DFT results

Crystal, Symmetry, Theory, Theoretical least direct gap [eV]
GeO (germanium monoxide), Pnma, DFT-HSE06, 2.42
Ba2PCl, Fd-3m, DFT-HSE06, 1.79